First-principles data

Calculations on Y2ScIn (space group P4/mmm) with r2SCAN yield a site moments (Y) of 0.35 μB, a site moments (Sc) of 0.62 μB and a site moments (In) of -0.08 μB.